First-principles data

[optB88-vdW//rev-vdW-DF2] the reaction Si2H6* → SiH3SiH2* + H* on Mo(110) precovered with 4.5 N(CH3)2 per nm², 1.12 nm² cell (remark: the same calculation in rev-vdW-DF2 missed its lab check on clean surfaces' barriers; the layer rearranges into a higher form than its reference, and a lower one may exist; an adsorbed state may be short-lived; the saddle is mainly another motion than the bond's breaking): activation energy of the reverse reaction from the separately adsorbed products = 2.52 eV